Computed values

In$_{2}$Ga$_{2}$BAs$_{5}$ (space group #8), (0 1 0)-oriented surface, 4.0 Å thin film
functional: HSE06
surface energy γ: 0.4 J/m²

Ta$_{2}$Co$_{3}$Cu$_{3}$ (space group #8), (0 1 0)-oriented surface, 3.6 Å thin film
functional: LDA
remark: doubtful: it includes the strain energy of another functional's geometry
surface energy γ: 2.9 J/m²

MgCdSSe (space group #31), (1 0 0)-oriented surface, 10.4 Å thin film
functional: LDA
remark: doubtful: it includes the strain energy of another functional's geometry
surface energy γ: 0.5 J/m²

Ti$_{3}$CoS$_{6}$ (space group #148), (11-20)-oriented surface, 11.5 Å thin film
functional: HSE06
remark: doubtful: it includes the strain energy of another functional's geometry
surface energy γ: 0.6 J/m²

HfZrTi$_{2}$As$_{2}$ (space group #107), (1 0 0)-oriented surface, 3.7 Å thin film
functional: HISS
remark: doubtful: it includes the strain energy of another functional's geometry
surface energy γ: 2.2 J/m²

Hf$_{4}$GePN$_{2}$ (space group #187), (11-20)-oriented surface, 4.9 Å thin film
functional: r2SCAN
surface energy γ: 1.8 J/m²

SrMgSn (space group #62), (1 0 0)-oriented surface, 8.1 Å thin film
functional: PBEsol
surface energy γ: 1.0 J/m²

Y$_{2}$CuAs$_{2}$ (space group #194), (11-20)-oriented surface, 8.1 Å thin film
functional: HSE06
remark: doubtful: it includes the strain energy of another functional's geometry
surface energy γ: 1.4 J/m²

CaIr$_{2}$SiGe (space group #129), (1 0 0)-oriented surface, 6.2 Å thin film
functional: r2SCAN
surface energy γ: 1.4 J/m²

B19 MoPt, (1 1 0)-oriented surface, 8.1 Å thin film
functional: LDA
remark: doubtful: it includes the strain energy of another functional's geometry
surface energy γ: 3.2 J/m²

ThPtIn (space group #189), (10-10)-oriented surface, 6.5 Å thin film
functional: HSE06
remark: doubtful: it includes the strain energy of another functional's geometry
surface energy γ: 1.6 J/m²

ZrTa$_{8}$Nb$_{2}$ (space group #12), (0 0 1)-oriented surface, 7.1 Å thin film
functional: PBEsol
surface energy γ: 2.8 J/m²